| compound | system | functional | remark | result |
|---|---|---|---|---|
| α-cristobalite SiO2(101) with 4.9 single Si-OH groups per nm² | etch step (*O)3SiF + CH2F2(g) → (*O)2SiF2 + *OCH2F (CH2F2 breaking the Si-O back bond), cell area 1.63 nm² | RPBE//r2SCAN+rVV10 | not checked against measurements | adsorption energy before reaction (negative if bound) -0.02 eV; reaction energy from the separated reactants to the product 1.15 eV |
| hydrogen-terminated Si(110) surface | reaction GaCl3(g) + H* → GaCl2* + HCl(g) (exchange with a surface group; the two bonds swap partners) at a surface Si atom, surface supercell of 1.25 nm² | RPBE//r2SCAN+rVV10 | not checked against measurements | adsorption energy before reaction (negative if bound) 0.19 eV |